First-principles data

We ran r²SCAN+rVV10 on ZrCl4 adsorbed on hydroxylated monoclinic HfO2(-111), with 2.3 terminal OH and 2.3 bridging OH per nm² (coverage 0.76 per nm², intact) (remark: at best metastable, as a reacted form is lower in r2SCAN+rVV10; a bond of the surface opens) and found that its shortest bond length between an Cl atom of the adsorbate and an Hf atom of the surface is 2.60 Å, its shortest bond length between an Zr atom of the adsorbate and an O atom of the surface is 1.98 Å and its largest Zr-Cl bond length change, adsorbed minus free molecule is 0.356 Å.